Task: estimate the r2SCAN+rVV10 result for Rb2CePu2S6 (space group C2/m).
Answer: spin polarisation of current 100 %

Task: estimate the DFT (r2SCAN) result for Sr8Rh3TiO16 (space group I-42m).
Answer: spin polarisation of current -100 %

Task: estimate the r2SCAN+U+rVV10 result for Tl2Cu3(AsF6)F6 (space group R-3m).
Answer: spin polarisation of current -100 %

Task: estimate the DFT (r2SCAN) result for RbPtNp2S4 (space group Cmcm).
Answer: spin polarisation of current 20 %

Task: estimate the r2SCAN+U+rVV10 result for Cu2PtF6 (space group C2/c).
Answer: spin polarisation of current 49 %

Task: estimate the r2SCAN+rVV10 result for K4Pu3HfTe8 (space group R-3m).
Answer: spin polarisation of current 100 %

Q: What does r2SCAN+U+rVV10 give for NaW2O2Cl6 (space group Imm2)?
A: The spin polarisation of current is 20 %.

Task: estimate the r2SCAN+U+rVV10 result for Cs3Mn2I8 (space group R-3m).
Answer: spin polarisation of current 100 %

Q: What does r2SCAN+rVV10 give for NaTlUS3 (space group P21/m)?
A: The spin polarisation of current is 100 %.

Task: estimate the r2SCAN+rVV10 result for TaV3Se8 (space group P-6m2).
Answer: spin polarisation of current -5 %

Task: estimate the r2SCAN+U result for Ag2CrF6 (space group P-1).
Answer: spin polarisation of current 100 %

Q: What does DFT (r2SCAN) give for Cs3Sr(BO3)2 (space group P-3m1)?
A: The spin polarisation of current is -100 %.

Q: What does DFT (r2SCAN) give for Sr2Eu2SnF10 (space group I4/mmm)?
A: The spin polarisation of current is 24 %.

Q: What does r2SCAN+rVV10 give for CsCuCrTe2Se (space group P21/m)?
A: The spin polarisation of current is -5 %.

Q: What does r2SCAN+rVV10 give for K2Pa2PuSe6 (space group C2/m)?
A: The spin polarisation of current is 100 %.